formula & space group & case & method & result & experiment \\
\hline
beta-vanadia & - & - & r2SCAN+U & energy of formation -2.27 eV per atom & V2O5 (Pmmn): formation enthalpy -380 kcal/mol, or -2.35 eV/atom (298 K) \\
Mn$_{2}$IrAl & P4/mmm & (100) slab & DFT-r2SCAN & surface energy 1.94 J/m² & - \\
Pt$_{2}$CuGa & P4/mmm & - & DFT-r2SCAN & energy of formation -0.52 eV per atom & - \\
AlSnN & Pmn2$_{1}$ & - & r2SCAN+rVV10 & volume 15.8 Å³ per atom & - \\
Hg$_{2}$SnSiAs$_{4}$ & I$\bar{4}$ & (103) slab & r2SCAN+rVV10 & surface energy 0.66 J/m² & - \\
In$_{2}$SnO$_{2}$ & P3m1 & - & r2SCAN+rVV10 & energy of formation -1.18 eV per atom & - \\
Na2Mg3Pb2 & P42/mcm & (100) surface & DFT-r2SCAN & work function 3.00 eV & - \\
Sr$_{2}$ZnCoO$_{4}$ & P2$_{1}$/m & - & r2SCAN+U & volume 13.8 Å³ per atom & - \\